* C_O-H complex near the a-HfO2/a-InGaZnO4 interface, 3.1 Å into the amorphous InGaZnO4 from interface 1: HSE06 (remark: one site in one model; its depth differs with its charge) net spin moment (charge state +2) 1 μB, largest Hirshfeld spin of one atom, on C (charge state +2) 0.55 μB
* (Si2O)≡Si• + S near the interface of HfO2/SiO2 on Si(001), 0.5 Å into the Si from interface 4, the lower (001) face of Si against SiO2: HSE06 (remark: one site in one model; the passivant also bonds to other atoms; its rebonding leaves an atom further out short of a bond) net spin moment (charge state 0) 1 μB, length of the S atom's shortest bond, to Si (charge state 0) 2.147 Å, intrinsic atomic orbital (IAO) charge of the S atom (charge state 0) -0.42 e, largest Hirshfeld spin of one atom, on Si (charge state 0) 0.50 μB
* C in place of O with additional H near the interface of amorphous SiO2 atop amorphous InGaZnO4 in model 2, 3.7 Å into the amorphous InGaZnO4 from interface 1: HSE06 (remark: one site in one model; the passivant doesn't stay bonded at the defect; its depth differs with its charge) net spin moment (charge state +5) 0.00 μB
* C_O-H complex near the a-HfO2/a-In3GaZn2O8 interface, 2.5 Å into the amorphous In3GaZn2O8 from interface 1: HSE06 (remark: one site in one model; the passivant doesn't stay bonded at the defect; its depth differs with its charge) net spin moment (charge state +5) 0.00 μB
* interstitial Cu near the interface of amorphous Al2O3 on amorphous InGaZn4O7, 1.8 Å into the amorphous Al2O3 from interface 1, bonded to 4 O at charge +3, bonded to 4 O at charge +1: HSE06 (remark: one site in one model) net spin moment (charge state +3) 0.00 μB, length of the Cu atom's shortest bond, to O (charge state +3) 1.766 Å, intrinsic atomic orbital (IAO) charge of the Cu atom (charge state +3) 1.38 e
* oxygen vacancy with added fluorine near the interface between Si4O5N2 and (001) silicon, 1.5 Å into the amorphous Si4O5N2 from interface 1: HSE06 (remark: one site in one model; the passivant doesn't stay bonded at the defect; its rebonding leaves an atom further out short of a bond) net spin moment (charge state 0) 1 μB, length of the F atom's shortest bond, to Si (charge state 0) 1.650 Å, intrinsic atomic orbital (IAO) charge of the F atom (charge state 0) -0.55 e, largest Hirshfeld spin of one atom, on Si (charge state 0) 0.37 μB
* Ge dangling bond (backed by three Ge) with added F near the interface of GeO2 on Ge(001) (model 2), 2.3 Å into the Ge from interface 1: HSE06 (remark: one site in one model) net spin moment (charge state 0) 0.00 μB, length of the F atom's shortest bond, to Ge (charge state 0) 1.770 Å, intrinsic atomic orbital (IAO) charge of the F atom (charge state 0) -0.53 e
* silicon vacancy (V_Si) in the vicinity of the Si(111)-SiO2 interface, 0.7 Å into the Si from interface 2, at a site bonded to 1 O + 3 Si: HSE06 (remark: one site in one model) net spin moment (charge state 0) 0.00 μB, shortest distance across the vacancy, O-Si (charge state 0) 1.71 Å
* (V_O + H) near the interface of β-Ga2O3(-201) with overlying amorphous SiO2, 1.0 Å into the β-Ga2O3 from interface 1: HSE06 (remark: one site in one model) net spin moment (charge state 0) 1 μB, length of the H atom's shortest bond, to Ga (charge state 0) 1.662 Å, intrinsic atomic orbital (IAO) charge of the H atom (charge state 0) -0.17 e, largest Hirshfeld spin of one atom, on Ga (charge state 0) 0.52 μB
* near-interface O vacancy in HfO2/GaN(0001), 3.3 Å into the amorphous HfO2 from interface 1, the Ga face, (0001), of GaN against HfO2, at a site bonded to 4 Hf: HSE06 (remark: one site in one model) net spin moment (charge state -2) 0.00 μB, shortest distance across the vacancy, Hf-Hf (charge state -2) 3.07 Å
* an O vacancy near the interface of orthorhombic Hf0.5Zr0.5O2(100) on amorphous Al2O3, 0.1 Å into the amorphous Al2O3 from interface 2, at a site bonded to 2 Al + 1 Hf + 1 Zr: HSE06 (remark: one site in one model) net spin moment (charge state +1) 1 μB, shortest distance across the vacancy, Al-Hf (charge state +1) 3.05 Å, largest Hirshfeld spin of one atom, on Zr (charge state +1) 0.24 μB
* O vacancy next to 2 substitutional N on 2 neighboring O sites, near the interface of amorphous Al2O3 on amorphous SiO2, 1.2 Å into the amorphous Al2O3 from interface 1: HSE06 (remark: one site in one model) net spin moment (charge state -4) 0.00 μB
* indium substituting for hafnium near the interface of amorphous HfO2 on amorphous InGa3Zn2O8, 5.7 Å into the amorphous HfO2 from interface 2, at a site bonded to 7 O: HSE06 (remark: one site in one model) net spin moment (charge state -1) 0.00 μB, length of the In atom's shortest bond, to O (charge state -1) 2.031 Å, intrinsic atomic orbital (IAO) charge of the In atom (charge state -1) 1.18 e
* SiO2 on strained Si0.5Ge0.5(001), lattice-matched in-plane to Si, Si dangling bond (backed by two Si and one Ge, a centre of the Pb family) with added H near the interface, 0.9 Å into the Si0.5Ge0.5 from interface 1: HSE06 (remark: one site in one model) net spin moment (charge state 0) 0.00 μB
* O-deficient site (V_O) with added H close to the a-La2O3/a-SiO2 interface, 2.4 Å into the amorphous La2O3 from interface 1: HSE06 (remark: one site in one model) net spin moment (charge state -1) 0.00 μB, length of the H atom's shortest bond, to La (charge state -1) 2.518 Å, intrinsic atomic orbital (IAO) charge of the H atom (charge state -1) -0.31 e
* C atom in an interstitial position near the boundary between nitrided SiO2 and 4H-SiC polar faces, 5.6 Å into the amorphous SiO2 from interface 2, the C face, (000-1), of 4H-SiC against nitrided SiO2, bonded to 2 O + 1 Si at charge +2, bonded to 1 O + 2 Si at charge -2: HSE06 (remark: one site in one model) net spin moment (charge state 0) 0.00 μB, length of the C atom's shortest bond, to O (charge state 0) 1.216 Å, intrinsic atomic orbital (IAO) charge of the C atom (charge state 0) -0.19 e